## monoclinic Sc<sub>2</sub>AlGaN<sub>4</sub> (space group C2/m, no. 12)
DFT-r2SCAN results
shortest distance from N to its first shell of neighbours: 2.093 Å
longest distance from N to its first shell of neighbours: 2.218 Å

## monoclinic YScIn<sub>2</sub>N<sub>4</sub> (space group P2/m, no. 10)
DFT-r2SCAN results
shortest distance from N to its first shell of neighbours: 2.295 Å
longest distance from N to its first shell of neighbours: 2.390 Å